DFT results

AgAuTe2S2 (space group P2/c) by r2SCAN+rVV10 => Au–S nearest-neighbor distance 2.40 Å, Te–S nearest-neighbor distance 2.45 Å, Ag–S nearest-neighbor distance 2.67 Å
Cs4Tc6S13 (space group C2/c) by r2SCAN+rVV10 => dNN(S–S) 2.09 Å, Tc–S nearest-neighbor distance 2.36 Å, Cs–S nearest-neighbor distance 3.28 Å
calcium scandium zirconium nitride (CaSc2Zr3N6) (space group C2/m, monoclinic) by r²SCAN => Zr–N nearest-neighbor distance 2.21 Å, Sc–N nearest-neighbor distance 2.28 Å, Ca–N nearest-neighbor distance 2.39 Å
Y8As3TeSe4 (space group R-3m, rhombohedral) by r2SCAN+rVV10 => Y–Se nearest-neighbor distance 2.81 Å, Y–As nearest-neighbor distance 2.85 Å, Y–Te nearest-neighbor distance 3.02 Å
Na2PH (space group Cmcm) by r²SCAN => P–H nearest-neighbor distance 1.44 Å, Na–H nearest-neighbor distance 2.52 Å
Cs2UI5Cl (space group I4mm, tetragonal) by r2SCAN+U => U–Cl nearest-neighbor distance 2.58 Å, U–I nearest-neighbor distance 3.00 Å, Cs–I nearest-neighbor distance 4.18 Å
strontium lead tin telluride (Sr4Pb3SnTe8) (space group R-3m, rhombohedral) by r2SCAN+rVV10 => Sn–Te nearest-neighbor distance 3.24 Å, Pb–Te nearest-neighbor distance 3.27 Å, Sr–Te nearest-neighbor distance 3.31 Å
intermetallic Sc5TiRu6 (space group Cmmm, orthorhombic) by r²SCAN => Ti–Ru nearest-neighbor distance 2.68 Å, Sc–Ru nearest-neighbor distance 2.71 Å